DFT results

[HSE06-D3//r2SCAN+rVV10] Sn(NMe2)4 adsorbed on amorphous SiO2 with 4.1 OH per nm², intact molecule, surface coverage 0.69 nm^-2 (remark: the same calculation in r2SCAN+rVV10 missed its lab check; one small patch, and a learned potential made the glass; the surface is metastable, as it has a lower form; at best metastable, as a reacted form is lower in r2SCAN+rVV10): ΔE_ads (negative means binding) = -1.62 eV
[RPBE-D3//r2SCAN+rVV10] aniline adsorbed on Si(100)-(2×1), with one NH2 and one H on each dimer, and every NH2 on the same side of the row, intact molecule, surface coverage 0.85 nm^-2 (remark: not checked against measurements): ΔE_ads (negative means binding) = -0.67 eV